First-principles data

Compound & Space group & Case & Theory & Remark & Maximum local spin moment [μ_B] \\
\hline
LiLa2FeO6 & R-3 & Ti substituting for Fe, 1 in 4 & EV93 & not the ground state & 2.378 \\